Calculated properties

a collision-limit estimate on r2SCAN-D4//PBE0-D3(BJ) gives the gas-phase reaction GeCl3(hmds) → GeCl3 + hmds (hmds: bis(trimethylsilyl)amido) (remark: not checked against measurements) a log10 of an upper bound on the high-pressure rate constant in s⁻¹ (200 °C) of -15.3, a log10 of an upper bound on the high-pressure rate constant in s⁻¹ (300 °C) of -8.9 and a log10 of an upper bound on the high-pressure rate constant in s⁻¹ (400 °C) of -4.4.
a collision-limit estimate on r2SCAN-D4//PBE0-D3(BJ) predicts that the gas-phase reaction W(iBu)Cl5 → WCl5 + iBu (remark: not checked against measurements; spin-orbit coupling is treated only roughly) has a log10 of an upper bound on the high-pressure rate constant in s⁻¹ (200 °C) of 10.9 and a log10 of an upper bound on the high-pressure rate constant in s⁻¹ (300 °C) of 12.6.
a collision-limit estimate on CCSD(T)//PBE0-D3(BJ) gives the gas-phase reaction SnCl4(SMe2) → SnCl4 + Me2S (remark: not checked against measurements; at the collision or kT/h limit) a log10 of an upper bound on the high-pressure rate constant in s⁻¹ (200 °C) of 13.0 and a log10 of an upper bound on the high-pressure rate constant in s⁻¹ (300 °C) of 13.1.
a collision-limit estimate on ωB97M(2)//PBE0-D3(BJ) gives the gas-phase reaction TaCl → Ta + Cl (remark: not checked against measurements; spin-orbit coupling is treated only roughly; a ground state's spin is unsure; the program warned about an electronic state) a log10 of an upper bound on the high-pressure rate constant in s⁻¹ (200 °C) of -30.1, a log10 of an upper bound on the high-pressure rate constant in s⁻¹ (300 °C) of -22.3 and a log10 of an upper bound on the high-pressure rate constant in s⁻¹ (400 °C) of -16.8.
a collision-limit estimate on ωB97M(2)//PBE0-D3(BJ) gives the gas-phase reaction InMe(NH2)2 → InMe(NH2) + NH2 (remark: not checked against measurements) a log10 of an upper bound on the high-pressure rate constant in s⁻¹ (200 °C) of -16.1, a log10 of an upper bound on the high-pressure rate constant in s⁻¹ (300 °C) of -10.1 and a log10 of an upper bound on the high-pressure rate constant in s⁻¹ (400 °C) of -5.8.
a collision-limit estimate on r2SCAN-D4//PBE0-D3(BJ) predicts that the gas-phase reaction Al(NMe2)(OH)2 → Al(NMe2)(OH) + OH (remark: not checked against measurements) has a log10 of an upper bound on the high-pressure rate constant in s⁻¹ (200 °C) of -38.6, a log10 of an upper bound on the high-pressure rate constant in s⁻¹ (300 °C) of -28.7 and a log10 of an upper bound on the high-pressure rate constant in s⁻¹ (400 °C) of -21.8.
a collision-limit estimate on ωB97M-V//PBE0-D3(BJ) gives the gas-phase reaction LaCp2Br → LaCp2 + Br (remark: not checked against measurements) a log10 of an upper bound on the high-pressure rate constant in s⁻¹ (200 °C) of -36.1, a log10 of an upper bound on the high-pressure rate constant in s⁻¹ (300 °C) of -27.1 and a log10 of an upper bound on the high-pressure rate constant in s⁻¹ (400 °C) of -20.7.
a collision-limit estimate on PBE0-D3(BJ) gives the gas-phase reaction TeMe(hmds) → TeMe + hmds (hmds: bis(trimethylsilyl)amido) (remark: not checked against measurements; spin-orbit coupling is treated only roughly) a log10 of an upper bound on the high-pressure rate constant in s⁻¹ (200 °C) of -5.8, a log10 of an upper bound on the high-pressure rate constant in s⁻¹ (300 °C) of -1.3 and a log10 of an upper bound on the high-pressure rate constant in s⁻¹ (400 °C) of 1.8.
a collision-limit estimate on ωB97M-V//PBE0-D3(BJ) gives the gas-phase reaction Ta(NtBu)Et3 → Ta(NtBu)Et2 + Et (remark: not checked against measurements) a log10 of an upper bound on the high-pressure rate constant in s⁻¹ (200 °C) of -15.0, a log10 of an upper bound on the high-pressure rate constant in s⁻¹ (300 °C) of -9.0 and a log10 of an upper bound on the high-pressure rate constant in s⁻¹ (400 °C) of -4.7.
a collision-limit estimate on ωB97M-V//PBE0-D3(BJ) predicts that the gas-phase reaction Cu(nacnac)(CNMe) → Cu(nacnac) + CNMe (CNMe: methyl isocyanide, nacnac: N,N'-dimethyl-2,4-pentanediiminato) (remark: not checked against measurements) has a log10 of an upper bound on the high-pressure rate constant in s⁻¹ (200 °C) of 2.8, a log10 of an upper bound on the high-pressure rate constant in s⁻¹ (300 °C) of 5.3 and a log10 of an upper bound on the high-pressure rate constant in s⁻¹ (400 °C) of 7.1.
a collision-limit estimate on PBE0-D3(BJ) predicts that the gas-phase reaction Ga(nPr)Cl2 → GaCl2 + nPr (remark: not checked against measurements) has a log10 of an upper bound on the high-pressure rate constant in s⁻¹ (200 °C) of -12.6, a log10 of an upper bound on the high-pressure rate constant in s⁻¹ (300 °C) of -6.9 and a log10 of an upper bound on the high-pressure rate constant in s⁻¹ (400 °C) of -3.0.
a collision-limit estimate on ωB97M(2)//PBE0-D3(BJ) predicts that the gas-phase reaction TaCl4(acac) → TaCl3(acac) + Cl (acac: acetylacetonato) (remark: not checked against measurements) has a log10 of an upper bound on the high-pressure rate constant in s⁻¹ (200 °C) of -23.8, a log10 of an upper bound on the high-pressure rate constant in s⁻¹ (300 °C) of -16.6 and a log10 of an upper bound on the high-pressure rate constant in s⁻¹ (400 °C) of -11.6.
a collision-limit estimate on PBE0-D3(BJ) gives the gas-phase reaction HfCl3(NH2) → HfCl2(NH2) + Cl (remark: not checked against measurements) a log10 of an upper bound on the high-pressure rate constant in s⁻¹ (200 °C) of -39.1, a log10 of an upper bound on the high-pressure rate constant in s⁻¹ (300 °C) of -29.4 and a log10 of an upper bound on the high-pressure rate constant in s⁻¹ (400 °C) of -22.6.
a collision-limit estimate on PBE0-D3(BJ) predicts that the gas-phase reaction Cu(acac)(CNMe) → Cu(acac) + CNMe (CNMe: methyl isocyanide, acac: acetylacetonato) (remark: not checked against measurements) has a log10 of an upper bound on the high-pressure rate constant in s⁻¹ (200 °C) of -2.1, a log10 of an upper bound on the high-pressure rate constant in s⁻¹ (300 °C) of 1.4 and a log10 of an upper bound on the high-pressure rate constant in s⁻¹ (400 °C) of 3.8.
a collision-limit estimate on r2SCAN-D4//PBE0-D3(BJ) predicts that the gas-phase reaction Sc(NMe2)3 → Sc(NMe2)2 + NMe2 (remark: not checked against measurements) has a log10 of an upper bound on the high-pressure rate constant in s⁻¹ (200 °C) of -17.5, a log10 of an upper bound on the high-pressure rate constant in s⁻¹ (300 °C) of -10.9 and a log10 of an upper bound on the high-pressure rate constant in s⁻¹ (400 °C) of -6.4.
a collision-limit estimate on ωB97M-V//PBE0-D3(BJ) gives the gas-phase reaction Ti(CF3)(OMe)3 → Ti(CF3)(OMe)2 + OMe (remark: not checked against measurements; unsure, as CCSD(T) disagrees; a species has a lower, rearranged form) a log10 of an upper bound on the high-pressure rate constant in s⁻¹ (200 °C) of -22.8, a log10 of an upper bound on the high-pressure rate constant in s⁻¹ (300 °C) of -15.4 and a log10 of an upper bound on the high-pressure rate constant in s⁻¹ (400 °C) of -10.1.
a collision-limit estimate on ωB97M-V//PBE0-D3(BJ) gives the gas-phase reaction Hf(allyl)(NMe2)3 → Hf(NMe2)3 + allyl (remark: not checked against measurements) a log10 of an upper bound on the high-pressure rate constant in s⁻¹ (200 °C) of -12.9, a log10 of an upper bound on the high-pressure rate constant in s⁻¹ (300 °C) of -7.3 and a log10 of an upper bound on the high-pressure rate constant in s⁻¹ (400 °C) of -3.4.
a collision-limit estimate on CCSD(T)//PBE0-D3(BJ) gives the gas-phase reaction PH2(hmds) → PH2 + hmds (hmds: bis(trimethylsilyl)amido) (remark: not checked against measurements) a log10 of an upper bound on the high-pressure rate constant in s⁻¹ (200 °C) of -17.0, a log10 of an upper bound on the high-pressure rate constant in s⁻¹ (300 °C) of -10.6 and a log10 of an upper bound on the high-pressure rate constant in s⁻¹ (400 °C) of -6.2.
a collision-limit estimate on CCSD(T)//PBE0-D3(BJ) gives the gas-phase reaction GaMe2Cl → GaMeCl + Me (remark: not checked against measurements) a log10 of an upper bound on the high-pressure rate constant in s⁻¹ (200 °C) of -16.6, a log10 of an upper bound on the high-pressure rate constant in s⁻¹ (300 °C) of -10.5 and a log10 of an upper bound on the high-pressure rate constant in s⁻¹ (400 °C) of -6.2.
a collision-limit estimate on ωB97M-V//PBE0-D3(BJ) predicts that the gas-phase reaction CH3I → CH2I + H (remark: not checked against measurements) has a log10 of an upper bound on the high-pressure rate constant in s⁻¹ (200 °C) of -29.3, a log10 of an upper bound on the high-pressure rate constant in s⁻¹ (300 °C) of -21.2 and a log10 of an upper bound on the high-pressure rate constant in s⁻¹ (400 °C) of -15.4.
a collision-limit estimate on r2SCAN-D4//PBE0-D3(BJ) gives the gas-phase reaction SnMe3(OH) → SnMe2(OH) + Me (remark: not checked against measurements) a log10 of an upper bound on the high-pressure rate constant in s⁻¹ (200 °C) of -10.2, a log10 of an upper bound on the high-pressure rate constant in s⁻¹ (300 °C) of -5.2 and a log10 of an upper bound on the high-pressure rate constant in s⁻¹ (400 °C) of -1.7.
a collision-limit estimate on CCSD(T)//PBE0-D3(BJ) gives the gas-phase reaction SnMe(OMe)3 → Sn(OMe)3 + Me (remark: not checked against measurements) a log10 of an upper bound on the high-pressure rate constant in s⁻¹ (200 °C) of -13.5, a log10 of an upper bound on the high-pressure rate constant in s⁻¹ (300 °C) of -7.9 and a log10 of an upper bound on the high-pressure rate constant in s⁻¹ (400 °C) of -4.0.
a collision-limit estimate on r2SCAN-D4//PBE0-D3(BJ) predicts that the gas-phase reaction GaCl2(NEt2) → GaCl(NEt2) + Cl (remark: not checked against measurements) has a log10 of an upper bound on the high-pressure rate constant in s⁻¹ (200 °C) of -28.4, a log10 of an upper bound on the high-pressure rate constant in s⁻¹ (300 °C) of -20.4 and a log10 of an upper bound on the high-pressure rate constant in s⁻¹ (400 °C) of -14.8.
a collision-limit estimate on PBE0-D3(BJ) gives the gas-phase reaction WF5(NMe2) → WF5 + NMe2 (remark: not checked against measurements) a log10 of an upper bound on the high-pressure rate constant in s⁻¹ (200 °C) of -11.9, a log10 of an upper bound on the high-pressure rate constant in s⁻¹ (300 °C) of -6.3 and a log10 of an upper bound on the high-pressure rate constant in s⁻¹ (400 °C) of -2.4.